Simulation summary

According to r²SCAN, amorphous ZrB2 with one zirconium atom removed (averaged over the different sites) (remark: not checked against measurements; a learned potential made the glass; sites were chosen for an easy hop of the host's atom) has an energy barrier for a neighboring Zr atom to hop into the vacancy of 1.29 eV.